{"compound": "amorphous As22Te50S22Se6", "method": "r2SCAN+rVV10", "remark": "a learned potential made the glass", "density [g/cm³]": 4.791, "Young's modulus [GPa]": 18.1, "mean coordination": 2.29, "mean bond length [Å]": 2.555, "formation energy [eV/atom]": 0.0461}